Computed values

Compound, Space group, Case, Method, Remark, Specific surface energy [J/m^2], lab value
Al2GaP2As(11-20) slab, P3m1, slab thickness = 7.8 Å, PBE, doubtful: it includes the strain energy of another functional's geometry, 0.80, -
stishovite (SiO2), -, "(100) facet, slab thickness = 12.6 Å", r²SCAN, -, 1.38, SiO2 (phase not stated): mean surface energy 0.287 J/m² (surface free energy in vacuo)
monoclinic Ag2CO3(001) slab, -, slab thickness = 4.9 Å, r²SCAN, -, 0.50, -
AlCoW(0001) slab, P3112, slab thickness = 6.4 Å, EAM (force field), -, 1.64, -
RuTiGe(001) slab, P4/nmm, slab thickness = 18.2 Å, PET-MAD-S 1.6 (machine-learned potential), -, 0.95, -
Sn8AuPd(010) slab, C222, slab thickness = 5.8 Å, PBE, -, 0.26, -
GaLiO2(010) slab, Pna21, slab thickness = 9.6 Å, PBEsol, -, 1.35, -
ordered W0.75Mo0.25(010) slab, Cmmm, slab thickness = 8.9 Å, PET-OMat-S (machine-learned potential), -, 3.09, -
PtRb2S2(100) slab, Immm, slab thickness = 5.5 Å, PBE, -, 0.80, -
Ba2S3, I41md, "(110) surface, 8.3 Å film", r²SCAN, -, 0.45, -
ordered Sn0.5Ge0.5O2(100) slab, Pmn21, slab thickness = 7.7 Å, rigid-ion Morse (force field), -, 2.36, -
Zr2HfS6(0001) slab, P-3m1, slab thickness = 8.7 Å, SCAN, doubtful: it includes the strain energy of another functional's geometry, 0.70, -
Pd2BiSb, P-6m2, "(11-20) surface, 6.3 Å film", MACE-MPA-0 (machine-learned potential), -, 0.70, -
bcc W(110) slab, -, slab thickness = 11.2 Å, WC, doubtful: it includes the strain energy of another functional's geometry, 3.55, "W (bcc, Im-3m): mean surface energy 2.8 J/m²"
N-phase NbNaO3(11-20) slab, -, slab thickness = 8.2 Å, LDA, doubtful: it includes the strain energy of another functional's geometry, 1.31, -
hcp Ru, P63/mmc, "(0001) surface, 6.4 Å film", PET-OMat-S (machine-learned potential), -, 2.49, -